{"compound": "Nb6GaBi", "space_group": "Pm-3", "method": "MACE-MPA-0 (machine-learned potential)", "lowest Γ-point phonon frequency excluding acoustic modes (imaginary reported as negative) [cm⁻¹]": 87.53}
{"compound": "BBr3", "space_group": "P63/m, #176", "system": "at 4 GPa", "method": "PBEsol+D3", "lowest Γ-point phonon frequency excluding acoustic modes (imaginary reported as negative) [cm⁻¹]": 55.75}